With r²SCAN, we obtain for yttrium iron antimonide (Y6FeSb2) (space group No. 189) (wavelength: 555, thickness: 10) a minimum plasma energy over polarizations of 0.72 eV, a plasma frequency anisotropy ωp,mid/ωp,max along the principal axes of 0.56, a R at 555 nm of 40 %, a localised surface plasmon Q factor (−ε1/ε2) for 555 nm light of 0.00, a L* value of 70 and a CIE a* of 2.
Calculations on Pd7Mg5Li17Ge7Te4 (space group No. 160) (wavelength: 633, thickness: 10) with r2SCAN+rVV10 yield a minimum plasma energy over polarizations of 0.04 eV, a plasma frequency anisotropy ωp,mid/ωp,max along the principal axes of 1, a width of the transparency window above the lowest plasmon of 0.19 eV, a R at 633 nm of 36 %, a localised surface plasmon Q factor (−ε1/ε2) for 633 nm light of 0.54 and a L* value of 43.
Calculations on aluminum zirconium sulfide (AlZr2S4) (space group No. 227) with r²SCAN yield a minimum plasma energy over polarizations of 3.13 eV, a plasma frequency anisotropy ωp,mid/ωp,max along the principal axes of 1, an integrated solar absorptance A_sol of an optically flat surface of 55 %, a daylight transmittance at a film thickness of 10 nm of 79 %, a localised surface plasmon Q factor (−ε1/ε2) for 633 nm light of 0.00 and a R at 633 nm of 16 %.
Calculations on Ca2Y3Te4F2 (space group P-3m1) with r2SCAN+rVV10 yield a minimum plasma energy over polarizations of 1.15 eV, a plasma frequency anisotropy ωp,mid/ωp,max along the principal axes of 1, an integrated solar absorptance A_sol of an optically flat surface of 51 %, a daylight transmittance at a film thickness of 200 nm of 11 %, a localised surface plasmon Q factor (−ε1/ε2) for 555 nm light of 0.00 and a R at 555 nm of 7 %.
With r²SCAN, we obtain for YB2C2 (space group No. 127) a minimum plasma energy over polarizations of 5.19 eV, a plasma frequency anisotropy ωp,mid/ωp,max along the principal axes of 1, an integrated solar absorptance A_sol of an optically flat surface of 48 %, a daylight transmittance at a film thickness of 10 nm of 65 %, a localised surface plasmon Q factor (−ε1/ε2) for 633 nm light of 0.03 and a R at 633 nm of 43 %.
With r2SCAN+rVV10, we obtain for barium bismuth mercury oxide (Ba4Bi3HgO12) (space group No. 167) a minimum plasma energy over polarizations of 2.63 eV, a plasma frequency anisotropy ωp,mid/ωp,max along the principal axes of 0.96, an integrated solar absorptance A_sol of an optically flat surface of 77 %, a daylight transmittance at a film thickness of 200 nm of 8 %, a localised surface plasmon Q factor (−ε1/ε2) for 555 nm light of 0.00 and a R at 555 nm of 17 %.
Calculations on Zr3CrSc3MgN8 (space group No. 47) with r²SCAN yield a minimum plasma energy over polarizations of 3.37 eV, a plasma frequency anisotropy ωp,mid/ωp,max along the principal axes of 0.94, an integrated solar absorptance A_sol of an optically flat surface of 57 %, a daylight transmittance at a film thickness of 10 nm of 79 %, a localised surface plasmon Q factor (−ε1/ε2) for 633 nm light of 0.00 and a R at 633 nm of 13 %.
Calculations on calcium yttrium carbide (Ca2YC6) (space group No. 71) with r²SCAN yield a minimum plasma energy over polarizations of 3.41 eV, a plasma frequency anisotropy ωp,mid/ωp,max along the principal axes of 0.76, an integrated solar absorptance A_sol of an optically flat surface of 51 %, a daylight transmittance at a film thickness of 10 nm of 96 %, a localised surface plasmon Q factor (−ε1/ε2) for 633 nm light of 0.00 and a R at 633 nm of 27 %.